DFT results

| compound | symmetry | theory | result | measured |
|---|---|---|---|---|
| Bi2O2S | I4/mmm | r2SCAN+rVV10 | density 9.16 g/cm³; energy above competing phases -45 meV/atom; cohesive energy 3.89 eV/atom | - |
| Ag14Pt8F | P3m1 | r2SCAN | density 13.97 g/cm³; energy above competing phases 14 meV/atom; cohesive energy 3.92 eV/atom; states at Fermi level 0.34 per eV per atom | - |
| hafnium(IV) nitride | Pnma | r2SCAN | density 11.85 g/cm³; cohesive energy 7.36 eV/atom | Hf3N4 (cubic (c-Hf3N4), I-43d): density 13.06 g/cm³ |
| Rb5Mn2O12 | P-1 | r2SCAN | density 3.49 g/cm³; energy above competing phases 23 meV/atom; cohesive energy 3.80 eV/atom | - |
| Hf3Nb2Sb3 | P4/nmm | r2SCAN | density 10.44 g/cm³; energy above competing phases 36 meV/atom; cohesive energy 5.43 eV/atom; states at Fermi level 0.51 per eV per atom | - |
| Pt2Ti4C3 | P-3m1 | r2SCAN | density 9.41 g/cm³; energy above competing phases 71 meV/atom; cohesive energy 6.78 eV/atom; states at Fermi level 0.32 per eV per atom | - |
| SnZnCuAgTe4 | I-4 | r2SCAN+rVV10 | density 6.00 g/cm³; energy above competing phases 25 meV/atom; cohesive energy 3.02 eV/atom; states at Fermi level 0.03 per eV per atom | - |
| Cd4Ti8N7 | R-3m | r2SCAN | density 6.69 g/cm³; energy above competing phases 25 meV/atom; cohesive energy 5.42 eV/atom; states at Fermi level 0.43 per eV per atom | - |
| CaLiH3 | P6_3/mmc | r2SCAN+rVV10 | density 1.36 g/cm³; energy above competing phases 72 meV/atom; cohesive energy 2.71 eV/atom | - |
| Co5Pt4Ge | P4/m | r2SCAN | density 14.23 g/cm³; energy above competing phases 102 meV/atom; cohesive energy 5.13 eV/atom; states at Fermi level 0.64 per eV per atom | - |
| Pt2B | P-3m1 | r2SCAN | density 16.85 g/cm³; energy above competing phases 101 meV/atom; cohesive energy 6.04 eV/atom; states at Fermi level 0.30 per eV per atom | - |
| Co23BeO24 | Cm | r2SCAN+U | density 6.30 g/cm³; energy above competing phases 46 meV/atom | - |
| CuHf10C8S4 | P2/m | r2SCAN | density 10.57 g/cm³; energy above competing phases 36 meV/atom; cohesive energy 7.29 eV/atom; states at Fermi level 0.11 per eV per atom | - |
| Ga2MgNd | I4_1/amd | r2SCAN | density 5.74 g/cm³; energy above competing phases 29 meV/atom; states at Fermi level 0.43 per eV per atom | - |
| Al2RuFe2Si3 | P-1 | r2SCAN | density 5.74 g/cm³; energy above competing phases 77 meV/atom; cohesive energy 4.99 eV/atom | - |
| Sc4AsS4 | I4/m | r2SCAN | density 3.49 g/cm³; energy above competing phases 73 meV/atom; cohesive energy 5.43 eV/atom; states at Fermi level 0.28 per eV per atom | - |